amorphous In-Zn mixed oxide with a molar In-to-Zn ratio of 1:3, O atom (of a hydroxyl; neighbours Zn at 2.03 Å (which has 5 O), In at 2.23 Å (5 O); H at 0.977 Å; 0.98 Å from the defect) at two interstitial H from a split H2 (charge 0; as one H on metal and a hydroxyl; the metals nearest to either H are Zn at 1.6 Å, Zn at 1.7 Å, Zn at 2.5 Å, Zn at 2.5 Å and In at 2.7 Å) / HSE06 on r²SCAN geometries (remark: such values missed their lab check; a learned potential made the glass; includes a lasting rearrangement of the glass) / ¹⁷O quadrupolar coupling constant C_Q: -5.89 MHz / quadrupole asymmetry parameter η: 0.33
amorphous Ga-Zn oxide (Ga:Zn = 1:2), O atom (bonded to 1 Ga and 3 Zn; 2.55 Å from the defect) at an O vacancy (charge +2; the missing O was bonded to 1 Ga and 3 Zn; nearest metals Ga at 2.1 Å, Zn at 2.4 Å, Zn at 2.4 Å, Zn at 2.6 Å and Zn at 3.3 Å) / HSE06 on r²SCAN geometries (remark: such values missed their lab check; a learned potential made the glass; includes a lasting rearrangement of the glass) / ¹⁷O quadrupolar coupling constant C_Q: -1.35 MHz
amorphous indium gallium zinc oxide with an atomic ratio of In:Ga:Zn = 1:3:2, O atom (bonded to 3 Ga; 3.88 Å from the defect) at interstitial H (charge -1; as H on metal; nearest metals Zn at 1.8 Å, In at 2.0 Å, Zn at 2.6 Å, Ga at 2.8 Å and Ga at 2.9 Å) / HSE06 on r²SCAN geometries (remark: such values missed their lab check; a learned potential made the glass; usually not the lowest form at this charge) / ¹⁷O quadrupolar coupling constant C_Q: 5.14 MHz
amorphous In-Ga-Zn oxide (In:Ga:Zn = 2:1:2), O atom (bonded to 1 In, 1 Ga and 2 Zn at 1.87 to 2.26 Å), defect-free, quenched sample 7 / HSE06 on r²SCAN geometries (remark: such values missed their lab check; a learned potential made the glass) / ¹⁷O quadrupolar coupling constant C_Q: 1.79 MHz
amorphous In-Ga mixed oxide with a molar In-to-Ga ratio of 3:1, O atom (bonded to 3 In and 1 Ga; 2.88 Å from the defect) at an O vacancy (charge +2; the missing O was bonded to 4 In; nearest metals In at 2.5 Å, In at 2.6 Å, In at 2.7 Å, In at 2.8 Å and Ga at 2.9 Å) / HSE06 on r²SCAN geometries (remark: such values missed their lab check; a learned potential made the glass; the sign means little, as η is near 1) / ¹⁷O quadrupolar coupling constant C_Q: -3.11 MHz
amorphous indium gallium zinc oxide with an atomic ratio of In:Ga:Zn = 2:1:3, O atom (bonded to 2 In and 2 Zn; 3.64 Å from the defect) at interstitial H (charge +1; as a hydroxyl; nearest metals Zn at 2.4 Å, Zn at 2.5 Å, In at 2.5 Å, Ga at 2.7 Å and In at 2.7 Å) / HSE06 on r²SCAN geometries (remark: such values missed their lab check; a learned potential made the glass; includes a lasting rearrangement of the glass; the sign means little, as η is near 1) / ¹⁷O quadrupolar coupling constant C_Q: 2.36 MHz
amorphous indium gallium zinc oxide with an atomic ratio of In:Ga:Zn = 1:4:1, O atom (bonded to 3 Ga; 1.92 Å from the defect) at an O vacancy holding two H (charge +2; as one H on metal and a hydroxyl; the missing O was bonded to 1 In, 1 Ga and 1 Zn; nearest metals Ga at 2.0 Å, In at 2.2 Å, Zn at 2.2 Å, Ga at 3.2 Å and Ga at 3.8 Å) / LAK on r²SCAN geometries (remark: such values missed their lab check; a learned potential made the glass) / ¹⁷O quadrupolar coupling constant C_Q: 3.14 MHz
amorphous In-Ga-Zn oxide (In:Ga:Zn = 1:2:1), O atom (bonded to 1 In, 2 Ga and 1 Zn at 1.88 to 2.46 Å), defect-free, quenched sample 5 / HSE06 on r²SCAN geometries (remark: such values missed their lab check; a learned potential made the glass) / ¹⁷O quadrupolar coupling constant C_Q: -2.23 MHz
amorphous Ga-Zn oxide (Ga:Zn = 1:1), O atom (bonded to 1 Ga and 2 Zn; 2.73 Å from the defect) at an O vacancy (charge 0; the missing O was bonded to 2 Ga and 1 Zn; nearest metals Ga at 1.4 Å, Zn at 1.8 Å, Ga at 2.0 Å, Zn at 3.1 Å and Zn at 3.2 Å) / LAK on r²SCAN geometries (remark: such values missed their lab check; a learned potential made the glass) / ¹⁷O quadrupolar coupling constant C_Q: 4.89 MHz
amorphous In-Ga oxide (In:Ga = 1:5), O atom (neighbours Ga at 1.89 Å (which has 4 O), Ga at 1.95 Å (5 O), Ga at 2.13 Å (5 O), In at 2.64 Å (6 O); 1.8 Å from the defect) at an O vacancy (charge +2; the missing O was bonded to 3 Ga; nearest metals Ga at 1.9 Å, Ga at 1.9 Å, Ga at 2.0 Å, Ga at 3.5 Å and Ga at 3.6 Å) / HSE06 on r²SCAN geometries (remark: such values missed their lab check; a learned potential made the glass; the sign means little, as η is near 1) / ¹⁷O quadrupolar coupling constant C_Q: 4.16 MHz / quadrupole asymmetry parameter η: 0.94
amorphous indium gallium zinc oxide with an atomic ratio of In:Ga:Zn = 2:1:1, O atom (bonded to 4 In; 3.72 Å from the defect) at interstitial H (charge +1; as a hydroxyl; nearest metals Zn at 2.5 Å, In at 2.5 Å, Ga at 2.7 Å, In at 2.7 Å and In at 2.9 Å) / HSE06 on r²SCAN geometries (remark: such values missed their lab check; a learned potential made the glass; includes a lasting rearrangement of the glass) / ¹⁷O quadrupolar coupling constant C_Q: -3.45 MHz
amorphous In-Zn mixed oxide with a molar In-to-Zn ratio of 2:1, O atom (bonded to 1 In and 3 Zn; 3.06 Å from the defect) at an O vacancy holding two H (charge +2; as one H on metal and a hydroxyl; the missing O was bonded to 1 In and 2 Zn; nearest metals Zn at 1.7 Å, In at 2.1 Å, Zn at 2.5 Å, In at 3.4 Å and In at 3.5 Å) / HSE06 on r²SCAN geometries (remark: such values missed their lab check; a learned potential made the glass) / ¹⁷O quadrupolar coupling constant C_Q: -1.53 MHz
amorphous In-Ga oxide (In:Ga = 2:1), O atom (bonded to 3 In and 1 Ga; to 2 In and 1 Ga without the defect; 3.05 Å from the defect) at an O vacancy holding two H (charge +2; as one H on metal and a hydroxyl; the missing O was bonded to 2 In and 2 Ga; nearest metals Ga at 1.8 Å, Ga at 1.9 Å, In at 2.7 Å, In at 3.2 Å and Ga at 3.5 Å) / LAK on r²SCAN geometries (remark: such values missed their lab check; a learned potential made the glass; includes a lasting rearrangement of the glass) / ¹⁷O quadrupolar coupling constant C_Q: 3.28 MHz
underdense amorphous InGaZnO4 of density 4.75 g/cm³, O atom (bonded to 1 In, 1 Ga and 2 Zn; 3.11 Å from the defect) at two interstitial H from a split H2 (charge 0; as one H on metal and a hydroxyl; the metals nearest to either H are In at 1.7 Å, Zn at 2.4 Å, Zn at 2.4 Å, In at 2.8 Å and Zn at 3.4 Å) / LAK on r²SCAN geometries (remark: such values missed their lab check; a learned potential made the glass; the structure isn't a minimum in HSE06) / ¹⁷O quadrupolar coupling constant C_Q: -2.63 MHz
am-In2O3, O atom (bonded to 4 In; 2.30 Å from the defect) at an O vacancy (charge +2; the missing O was bonded to 4 In; nearest metals In at 2.1 Å, In at 2.1 Å, In at 2.6 Å, In at 3.0 Å and In at 3.5 Å) / DFT-r2SCAN (remark: such values missed their lab check; a learned potential made the glass) / ¹⁷O quadrupolar coupling constant C_Q: 2.98 MHz / quadrupole asymmetry parameter η: 0.30
amorphous indium gallium zinc oxide with an atomic ratio of In:Ga:Zn = 3:2:1, O atom (bonded to 3 In and 1 Zn at 2.13 to 2.17 Å), quenched sample no. 3, free of defects / HSE06 on r²SCAN geometries (remark: such values missed their lab check; a learned potential made the glass) / ¹⁷O quadrupolar coupling constant C_Q: -2.60 MHz
amorphous indium gallium zinc oxide with an atomic ratio of In:Ga:Zn = 1:3:6, O atom (bonded to 1 Ga and 2 Zn; 3.59 Å from the defect) at an O vacancy holding two H (charge +2; as one H on metal and a hydroxyl; the missing O was bonded to 3 In and 1 Zn; nearest metals In at 2.2 Å, In at 2.4 Å, Zn at 2.5 Å, In at 3.1 Å and In at 3.2 Å) / LAK on r²SCAN geometries (remark: such values missed their lab check; a learned potential made the glass) / ¹⁷O quadrupolar coupling constant C_Q: 5.37 MHz
amorphous indium gallium zinc oxide with an atomic ratio of In:Ga:Zn = 10:1:1, O atom (bonded to 3 In and 1 Ga; 3.78 Å from the defect) at interstitial H (charge -1; as a hydroxyl; nearest metals Zn at 2.5 Å, In at 2.6 Å, In at 2.8 Å, In at 2.9 Å and In at 3.3 Å) / DFT-r2SCAN (remark: such values missed their lab check; a learned potential made the glass; it may ionize in a larger cell; metals trap two of the electrons, and in HSE06 such forms are almost never as stable as charge +1) / ¹⁷O quadrupolar coupling constant C_Q: -3.43 MHz / quadrupole asymmetry parameter η: 0.64
amorphous Ga-Zn mixed oxide with a molar Ga-to-Zn ratio of 1:5, O atom (neighbours Ga at 1.89 Å (which has 5 O), Zn at 1.90 Å (4 O), Zn at 1.94 Å (4 O); 3.25 Å from the defect) at an O vacancy holding two H (charge 0; as two H on metals; the missing O was bonded to 1 Ga and 3 Zn; nearest metals Zn at 1.6 Å, Ga at 2.0 Å, Zn at 2.2 Å, Zn at 2.3 Å and Ga at 3.3 Å) / DFT-r2SCAN (remark: such values missed their lab check; a learned potential made the glass) / ¹⁷O quadrupolar coupling constant C_Q: 4.07 MHz / quadrupole asymmetry parameter η: 0.35
amorphous In-Ga mixed oxide with a molar In-to-Ga ratio of 1:2, O atom (bonded to 1 In and 2 Ga; 2.33 Å from the defect) at an O vacancy (charge +2; the missing O was bonded to 1 In and 2 Ga; nearest metals Ga at 2.0 Å, Ga at 2.1 Å, In at 2.2 Å, Ga at 3.3 Å and Ga at 3.5 Å) / DFT-r2SCAN (remark: such values missed their lab check; a learned potential made the glass) / ¹⁷O quadrupolar coupling constant C_Q: 6.09 MHz / quadrupole asymmetry parameter η: 0.37
amorphous In-Zn mixed oxide with a molar In-to-Zn ratio of 1:1, O atom (bonded to 1 In and 3 Zn at 1.91 to 2.17 Å), quenched sample no. 5, free of defects / HSE06 on r²SCAN geometries (remark: such values missed their lab check; a learned potential made the glass) / ¹⁷O quadrupolar coupling constant C_Q: 1.82 MHz
amorphous In-Ga-Zn oxide (In:Ga:Zn = 1:1:2), O atom (bonded to 4 Zn; 3.16 Å from the defect) at interstitial H (charge -1; as a hydroxyl; nearest metals Zn at 2.4 Å, In at 2.6 Å, In at 2.7 Å, Ga at 2.9 Å and Zn at 2.9 Å) / DFT-r2SCAN (remark: such values missed their lab check; a learned potential made the glass; it may ionize in a larger cell; metals trap two of the electrons, and in HSE06 such forms are almost never as stable as charge +1; includes a lasting rearrangement of the glass) / ¹⁷O quadrupolar coupling constant C_Q: -2.82 MHz / quadrupole asymmetry parameter η: 0.75
amorphous In-Zn mixed oxide with a molar In-to-Zn ratio of 1:2, O atom (bonded to 4 Zn; 3.96 Å from the defect) at an O vacancy (charge +2; the missing O was bonded to 3 Zn; nearest metals Zn at 2.1 Å, Zn at 2.2 Å, Zn at 2.8 Å, Zn at 2.8 Å and Zn at 3.2 Å) / DFT-r2SCAN (remark: such values missed their lab check; a learned potential made the glass) / ¹⁷O quadrupolar coupling constant C_Q: 1.63 MHz / quadrupole asymmetry parameter η: 0.61
amorphous indium gallium zinc oxide with an atomic ratio of In:Ga:Zn = 3:1:1, O atom (bonded to 1 In and 2 Ga; 3.64 Å from the defect) at interstitial H (charge -1; as a hydroxyl; nearest metals Ga at 2.4 Å, Ga at 2.4 Å, In at 3.0 Å, In at 3.0 Å and Zn at 3.3 Å) / HSE06 on r²SCAN geometries (remark: such values missed their lab check; a learned potential made the glass; metals trap two of the electrons, and in HSE06 such forms are almost never as stable as charge +1; includes a lasting rearrangement of the glass) / ¹⁷O quadrupolar coupling constant C_Q: 6.00 MHz
amorphous In-Zn mixed oxide with a molar In-to-Zn ratio of 1:5, O atom (bonded to 1 In and 3 Zn; 3.83 Å from the defect) at interstitial H (charge +1; as a hydroxyl; nearest metals Zn at 2.4 Å, Zn at 2.4 Å, Zn at 2.5 Å, Zn at 2.6 Å and Zn at 2.7 Å) / DFT-r2SCAN (remark: such values missed their lab check; a learned potential made the glass; includes a lasting rearrangement of the glass; the sign means little, as η is near 1) / ¹⁷O quadrupolar coupling constant C_Q: -2.86 MHz / quadrupole asymmetry parameter η: 0.94
amorphous Ga-Zn mixed oxide with a molar Ga-to-Zn ratio of 5:1, O atom (bonded to 3 Ga; 2.43 Å from the defect) at interstitial H (charge +1; as a hydroxyl; nearest metals Ga at 2.4 Å, Ga at 2.4 Å, Ga at 2.8 Å, Ga at 3.0 Å and Ga at 3.1 Å) / HSE06 on r²SCAN geometries (remark: such values missed their lab check; a learned potential made the glass) / ¹⁷O quadrupolar coupling constant C_Q: 4.54 MHz
amorphous indium gallium zinc oxide with an atomic ratio of In:Ga:Zn = 4:1:1, O atom (bonded to 3 In at 2.03 to 2.13 Å) (the lower in coupling of 2 such), quenched sample no. 7, free of defects / HSE06 on r²SCAN geometries (remark: such values missed their lab check; a learned potential made the glass) / ¹⁷O quadrupolar coupling constant C_Q: 5.63 MHz
amorphous In-Zn mixed oxide with a molar In-to-Zn ratio of 5:1, O atom (bonded to 3 In and 1 Zn; 2.60 Å from the defect) at interstitial H (charge -1; as H on metal; nearest metals In at 1.7 Å, In at 1.8 Å, In at 2.7 Å, Zn at 3.4 Å and Zn at 3.6 Å) / LAK on r²SCAN geometries (remark: such values missed their lab check; a learned potential made the glass; usually not the lowest form at this charge; the sign means little, as η is near 1) / ¹⁷O quadrupolar coupling constant C_Q: -1.61 MHz
amorphous Ga-Zn mixed oxide with a molar Ga-to-Zn ratio of 2:1, O atom (bonded to 1 Ga and 3 Zn; to 1 Ga and 2 Zn without the defect; 3.43 Å from the defect) at interstitial H (charge -1; as H on metal; nearest metals Ga at 1.6 Å, Zn at 2.1 Å, Ga at 2.3 Å, Ga at 2.9 Å and Ga at 3.1 Å) / LAK on r²SCAN geometries (remark: such values missed their lab check; a learned potential made the glass; usually not the lowest form at this charge; includes a lasting rearrangement of the glass; the sign means little, as η is near 1) / ¹⁷O quadrupolar coupling constant C_Q: 3.08 MHz
amorphous In-Ga-Zn oxide (In:Ga:Zn = 2:3:1), O atom (bonded to 1 In and 2 Ga; 3.67 Å from the defect) at interstitial H (charge -1; as a hydroxyl; nearest metals Ga at 2.4 Å, Ga at 2.8 Å, Zn at 2.8 Å, In at 2.9 Å and In at 3.1 Å) / DFT-r2SCAN (remark: such values missed their lab check; a learned potential made the glass; it may ionize in a larger cell; metals trap two of the electrons, and in HSE06 such forms are almost never as stable as charge +1; includes a lasting rearrangement of the glass) / ¹⁷O quadrupolar coupling constant C_Q: 5.20 MHz / quadrupole asymmetry parameter η: 0.39
amorphous indium gallium zinc oxide with an atomic ratio of In:Ga:Zn = 4:2:3, O atom (bonded to 3 In and 1 Zn; 2.89 Å from the defect) at an O vacancy holding one H (charge -1; as H on metal; the missing O was bonded to 1 In, 1 Ga and 2 Zn; nearest metals Zn at 1.6 Å, Ga at 1.7 Å, Zn at 2.0 Å, In at 2.6 Å and Zn at 3.2 Å) / LAK on r²SCAN geometries (remark: such values missed their lab check; a learned potential made the glass; it may ionize in a larger cell; metals trap two of the electrons, and in HSE06 such forms are almost never as stable as charge +1; the sign means little, as η is near 1) / ¹⁷O quadrupolar coupling constant C_Q: 1.92 MHz
amorphous In-Ga mixed oxide with a molar In-to-Ga ratio of 1:1, O atom (bonded to 2 In and 1 Ga; 3.80 Å from the defect) at an O vacancy holding one H (charge +1; as H on metal; the missing O was bonded to 3 Ga; nearest metals Ga at 1.7 Å, Ga at 2.0 Å, Ga at 2.3 Å, Ga at 3.3 Å and In at 3.5 Å) / LAK on r²SCAN geometries (remark: such values missed their lab check; a learned potential made the glass) / ¹⁷O quadrupolar coupling constant C_Q: 4.60 MHz